Calculated properties

bare Ni(111), ordered monolayer of the amine C12H27N (R-NH2 → RNH2*, R = dodecyl) | r²SCAN+rVV10 on rev-vdW-DF2 geometries (remark: this kind of calculation missed its lab check) | most stable coverage by energy per molecule (among 3.85, 4.81 and 5.5): 3.85 molecules/nm²
pristine monoclinic HfO2(-111), N atom (bonded to 2 C and Sn, and to Hf of the surface; one of 2 alike) of intact adsorbed Sn(NMe2)4, θ = 0.76 nm⁻² | r²SCAN on r²SCAN+rVV10 geometries | Bader effective charge of nitrogen in the ground state: -1.28 e | net Bader charge of the core-ionized nitrogen atom, core-hole charge included: -1.21 e | ΔN_Bader of the adsorbate (core-hole state minus ground state, overestimates charge transfer): 0.22 | spread of the N 1s initial-state shifts across like atoms (highest minus lowest): 0.34 eV
amorphous In-Ga-Zn oxide (In:Ga:Zn = 2:3:1), Ga atom (bonded to 4 O at 1.82 to 1.89 Å) (the higher in coupling of 2 such), defect-free, quenched sample 7 | LAK on r²SCAN geometries (remark: such values missed their lab check; a learned potential made the glass) | ⁷¹Ga NMR quadrupolar coupling parameter C_Q: 17.5 MHz
Co at the coherent interface of Cu(111) with two sheets of h-BN, one solute atom per 0.66 nm², matched at 1:1 surface cells, rotated by 0°, BN strained by 0.7% and 0.7% | rev-vdW-DF2 (remark: not checked against measurements; an idealized interface, with no sites tried inside the BN) | ΔE_seg for the most stable segregation site, bulk Cu substitutional reference (negative = attractive): 0.04 eV
interstitially incorporated Ge in amorphous Si2N2O, EF at midgap | HSE06 on r²SCAN geometries (remark: not checked against measurements; a learned potential made the glass; no lower charge was tried; the guest binds to a flaw of the glass in some cells) | preferred charge state: 0.00 e
the aqueous oxidation of the Si-Si bond of SiH2F-SiH3 (a cluster model of silicon) by peracetic acid with HF, 3 further explicit waters, etchant at 1 mol/L, its parts already together, multistep oxidation | ωB97M-V/SMD//B3LYP-D4 (remark: this method missed its lab check) | ΔG‡(25 °C, largest rise from reactants or any earlier minimum): 78.8 kJ/mol | decadic logarithm of the Eyring–Polanyi rate per bond in s⁻¹ at 25 °C with the pre-formed etchant complex at 1 mol dm⁻³: -1.0
tungsten [Pm-3n, #223], Mn_i migration | PBEsol on r²SCAN geometries (remark: not checked against measurements; activation energies built on it missed their lab check) | Em (3D): 0.83 eV
transition state of the gas-phase protolysis Ru(CH2CHCH2)2(cod) + HCOOH → Ru(CH2CHCH2)(HCOO)(cod) + CH3CHCH2, singlet path; cod: 1,5-cyclooctadiene | ωB97X-D3(BJ) | r(H–C) for the bond being formed: 1.52 Å | Mayer bond order of the forming H-C bond: 0.35
CO adsorbed on 4H-SiC(000-1), with one H on each top C atom, coverage 1.02 per nm², intact | r²SCAN+rVV10 (remark: not checked against measurements) | adsorption energy, defined as E(adsorbate/surface) − E(surface) − E(free adsorbate): -0.10 eV
Si(100)-(2×1), with one H on each dimer atom, band of the antisymmetric deformation of CH3 bonded to C (mixed with the C-O stretch of O bonded to C and Ir; 9 modes per cell) at the reacting site after the step Si-H* + Ir(acac)3 → Si-Ir(acac)2* + Hacac, 1.2 nm² cell | r²SCAN+rVV10 (remark: the product may have lower forms) | proportion of the band due to the named motion: 77 %
freestanding (001)-oriented brookite (Pbca) TiO2 film 6 cation layers thick, hkl in the 9.2 × 5.4 × 5.1 Å cell setting, O → 2 Cl substitution at a coverage of 1 per 50 Å² on each surface | one-shot HSE06 on r²SCAN+rVV10 orbitals and geometries (remark: not checked against measurements; one-shot gaps come out too wide in this compound; the k-mesh can miss a band edge) | average electron affinity (EA) of the top and bottom surfaces: 4.92 eV | calculated band gap (counting any surface states): 4.29 eV
amorphous In-Ga oxide (In:Ga = 1:2), O atom (bonded to 3 Ga; 2.37 Å from the defect) at an O vacancy holding one H (charge +1; as H on metal; the missing O was bonded to 3 Ga; nearest metals Ga at 1.9 Å, Ga at 2.3 Å, Ga at 2.7 Å, Ga at 2.9 Å and Ga at 2.9 Å) | DFT (r2SCAN) (remark: such values missed their lab check; a learned potential made the glass) | ¹⁷O quadrupolar coupling constant C_Q: 6.84 MHz | EFG asymmetry parameter η: 0.22
vacuum-separated ZrO2 (001) slab containing 6 cation planes and constructed from the non-centrosymmetric orthorhombic structure (space group Pca2_1), polar c axis, 1×2 cell, 2 OH⁻ on the P+ face and 2 H⁺ on the P− face, 1 Ca_Zr + 1 V_O per 53 Å² cell, Ca in the outermost cation layer of the P− face | r²SCAN+rVV10 (remark: not checked against measurements; includes a lasting rearrangement of the host) | mean Ca ECoN: 4.8 | avg. bond length (Ca): 2.355 Å | mean Bader charge qB of calcium: 1.62 e | shortest Ca–V_O distance: 2.37 Å | average change in bond vectors far from the dopants: 0.01 Å
Ir(C2H4)2(acac) adsorbed on Ir(211) precovered with 2.2 B per nm², 1.82 nm² cell, acac: acetylacetonate | rev-vdW-DF2 (remark: this method missed its lab check on clean surfaces; it may split as it lands) | energy of adsorption (negative = exothermic): -3.14 eV | change in E_ads with respect to the pristine surface (positive = less strongly bound): 0.06 eV
ordered Hf0.5Zr0.5O2 [Pc, #7], aluminum–tungsten complex (Al_Hf–W_Hf), polar orthorhombic phase, Hf and Zr in alternate (001) planes, charge 0, spin 1/2, about C1 symmetry, nucleus: O with 1 W at 1.94 Å, 1 Zr at 2.21 Å and 1 Hf at 2.24 Å, 1.94 Å from the atom with the most spin | hybrid DFT (HSE06) | ¹⁷O isotropic hyperfine coupling constant: -0.07 MHz | anisotropic part b of the ¹⁷O hyperfine interaction (A∥ = a_iso + 2b): -9.34 MHz | quadrupolar coupling constant χ of oxygen-17: 3.84 MHz | EFG asymmetry parameter η: 0.28 | site spin magnetisation (Voronoi-cell integration): 0.062 electrons | site-projected net spin of p character (PAW sphere): 0.026 electrons
aqueous-phase scission of the silicon–germanium bond in SiH2(GeH3)-GeH3 (a molecular model for SiGe) by HF, 2 additional explicit water molecules, 1 M etchant, associative mechanism | B3LYP-D4/C-PCM (remark: this method missed its lab check; ωB97M-V's barriers for Ge and SiGe are far above those from measured etch rates) | Gibbs free energy increase at 25 °C between the two points that define the ωB97M-V barrier: 127.5 kJ/mol
Al3Ni2 [P-3m1, #164], vacancy-assisted titanium migration, Al-site substitutional–vacancy pair, vacancy also on the Al site | DFT (r2SCAN) (remark: not checked against measurements) | binding energy of the solute–vacancy pair (positive values mean binding): 0.18 eV
rhodium [Fm-3m, #225], (111) cleavage through a layer of substitutional Se on Rh sites, Se coverage 4.0 atoms nm⁻² or 1 per 4 primitive 1×1 cells, no net cell charge, cleavage through a 2.19 Å interlayer gap | DFT (r2SCAN) (remark: r2SCAN probably overstates the clean faces' magnetism) | largest local moment μ_max for a cleavage gap opened by 2.2 Å without relaxation: 0.44 μB | largest magnetic moment on any atom after complete rigid separation: 0.46 μB
palladium silicide [P-62m, #189], calcium replacing palladium (Ca_Pd), energetically preferred site among the inequivalent ones | PBEsol on r²SCAN geometries (remark: not checked against measurements) | Ca impurity formation energy, referenced to bulk Ca and bulk Pd: 0.10 eV
adsorbed HBr on Ge(110):H with every surface Ge site bearing one H, adsorbed as the whole molecule, 0.74 per square nanometre | rev-vdW-DF2//r²SCAN+rVV10 (remark: not checked against measurements) | adsorption energy, defined as E(adsorbate/surface) − E(surface) − E(free adsorbate): -0.16 eV
O diffusion toward the bulk at the Si-terminated Mo3Si(110) surface, θ_O = 10.3 nm⁻² (7 atoms/cell), least-bound atom, IS: lowest subsurface minimum at depth ≤ 2.15 Å, FS: lowest minimum at depth 2.15–4.3 Å, rest of the adlayer still adsorbed | rev-vdW-DF2 (remark: not checked against measurements; metastable, as a structure with another adatom moved lies over 1 eV lower; not the effective barrier, as the route passes a lower minimum that would trap the atom) | ETS − EIS without zero-point energy: 1.38 eV
an O vacancy holding one H in amorphous In-Nb oxide (In:Nb = 5:1) | DD-PBE0 (remark: a learned potential made the glass; not checked against measurements; leaves out levels buried in the valence band; some of its traps are shallow in r2SCAN, and may ionise in a larger cell) | site-to-site standard deviation of the filled Kohn-Sham defect level, q = -1: 0.45 eV
Si0.5Ge0.5(100) with every Si–Ge dimer saturated by OH (on Si) and H (on Ge), adjacent dimers in a row oppositely oriented, surface O atom (bonded to H and Si, and to B of the adsorbate; level with the adsorbate-free surface's top heavy atom) beside intact adsorbed BF3, θ = 0.82 nm⁻² | r²SCAN ΔSCF on r²SCAN+rVV10 geometries (remark: its lab check passed, but had no case like this; one random arrangement of the alloy) | BE(O 1s) relative to E_vac of the surface prior to adsorption (single-line experimental calibration): 538.54 eV
magnesium oxide, iron interstitial (Fe_i), charge state +3, 5 unpaired electrons, free-carrier scattering neglected, defect concentration 1 × 10²⁰ cm⁻³ | PBEsol (partly with r²SCAN force constants) + T-matrix and Boltzmann transport (remark: the same calculation in r2SCAN missed its lab check on dopants that give free carriers; the defect's scattering is probably a little low; leaves out scattering by the defect's spin or reorientation) | lattice thermal conductivity reduction at 300 K: 46 % | additional thermal resistivity at 300 K: 16 m K/kW